First-principles data

compound; space group; functional; shear modulus (Hill average) [GPa]; Young's modulus (Hill average) [GPa]; Poisson's ratio (Hill average); longitudinal speed of sound in a polycrystal [km/s]; transverse speed of sound in a polycrystal [km/s]; elastic Debye temperature [K]
monoclinic VReSb4; Cm; PET-OMAD-S (machine-learned potential); 50.22; 130.3; 0.297; 4.214; 2.262; 275.1